First-principles data

HSE03 run on HfNCl (space group Pmmn), sheet, 2 layers finished: valence band maximum below the vacuum level = 6.76 eV